Within HSE, Cl substituting for S (site 3 of 3) in La3TiAlS7 [P63] (1 in 14) is found to have a spin polarisation near the Fermi level of 2.11 %, a cell spin magnetic moment of 5 μ_B and a maximum atom-resolved spin moment of 1.620 μ_B.

Within r²SCAN, BaAlGaB2O7 [R3, #146] is found to have an average volume per atom of 15.3 Å^3/atom.

The (100) facet of Ca2Ni2Zn [Immm, #71] (4.1 Å thick film) was studied in DFT-LDA (remark: doubtful: it includes the strain energy of another functional's geometry), where its specific surface energy equals 1.13 J m⁻².

A neutral Zn_{Mg} center (site 2 of 2) in Mg2Zn4S5Se [Cm, #8] (36-atom supercell) was studied in DFT-LDA, where its calculated largest energy gap near the Fermi level equals 2.041 eV and its calculated E_gap (HOMO-LUMO) equals 2.041 eV.

The (100) surface of SnGe4C [I-4m2] (3.8 Å film, hydrogen-capped) was studied in HSE, where its calculated bandgap equals 0.76 eV.

TaSn2S4Se2 [Cm, #8] was studied in MS-PBEl, where its DOS near E_F (about ±0.2 eV) equals 0.212 states/eV per atom.

Ag substituting for In in AuIn2 [Fm-3m] (1 in 16) was studied in PET-OMAD-S (machine-learned potential), where its substitutional energy equals 0.47 eV.

Within r2SCAN+SOC, a neutral V_{Na} center (site 1 of 2) in MgZn2-type Na2Ba (supercell size: 36 atoms, chemical potential limit: Ba-rich) (remark: doubtful: it includes the strain energy of another functional's geometry) is found to have an energy of formation of 0.61 eV.

Within MACE-MPA-0 (machine-learned potential), the (001) facet of K3WS4 [I-43m, #217] (11.4 Å thick film) is found to have a specific surface energy of 0.22 J m⁻².

Within BEEF-vdW, Pd substituting for Zr in Zr3O [R-3c] (1 in 24) (remark: doubtful: it includes the strain energy of another functional's geometry) is found to have a substitutional energy of 0.83 eV.

A 2D form of HfSnPtS6 [P312, #149] (layer count 4) was studied in rVV10, where its cleaving energy equals 0.36 J m⁻².

Within HSE, the (0001) surface of InAu3Sn3 [R-3] (11.9 Å film) is found to have a calculated bandgap of 0.00 eV.

A neutral B_{i} center in HfPdZn4 [P6/mmm, #191] (36-atom supercell) was studied in r²SCAN, where its DOS near E_F (about ±0.4 eV) equals 0.305 states/eV per atom.

Within rVV10, Hf4TaSe10 [P-3m1, #164] is found to have a compression modulus of 37 GPa.

A neutral V_{Ge} center in BaGeP2 [I-42d, #122] (32-atom supercell, elemental reference states) was studied in r²SCAN, where its energy of formation equals 3.39 eV.

A 2D form of ZrSnS3Se [Cm, #8] (layer count 2) was studied in HSE06+D3, where its mean nearest-neighbour distance equals 2.569 angstrom, its geometric thickness (center to center of the outermost atoms) equals 9.257 angstrom and its average layer-to-layer distance equals 6.191 angstrom.

A Si_{Bi} center (next to 3 Bi) in sulphotsumoite (Bi3Te2S) (1/18 substitution) was studied in DFT-LDA (remark: doubtful: it includes the strain energy of another functional's geometry), where its substitutional energy equals 1.21 eV.

A 2D form of MoTlOI4 [C2, #5] (layer count 2) was studied in r2SCAN+rVV10 (remark: not the ground state), where its cleaving energy equals 0.28 J m⁻².

Ag2TeI4 [I4/m, #87] was studied in SCAN+rVV10 (remark: doubtful: it includes the strain energy of another functional's geometry), where its enthalpy of formation equals -0.35 eV per atom.

Within GGA-PBEsol, an Al_{In} center in Ca2Au3InGa4 [P-4m2, #115] (1/4 substitution) is found to have a substitutional energy of -0.27 eV.

The (110) facet of LiSb3O4Cl2 [Amm2, #38] (7.5 Å thick film) was studied in r²SCAN, where its VBM depth below vacuum equals 6.41 eV.

Within HSE, Ge2Mg2Se3Te [Cm, #8] is found to have an E_onset (α = 10 μm⁻¹) of 2.078 eV, a reflectivity at 589 nm of 44.96 %, a n at 589 nm of 5.006, an extinction coefficient at 589 nm of 0.555, a n at 193 nm of 1.727 and an extinction coefficient at 193 nm of 2.058.

Within HISS, the (001) surface of NaVF4 [P21/c] (3.7 Å film) is found to have a conduction band minimum below the vacuum level of 1.85 eV.

TaMn2Cr3 [Amm2] was studied in GGA-PBEsol, where its DOS near E_F (about ±0.4 eV) equals 1.102 states/eV per atom and its energy relative to the composition-weighted average of TaCr5 and TaMn5 in their Cmmm forms equals -37.93 meV atom⁻¹.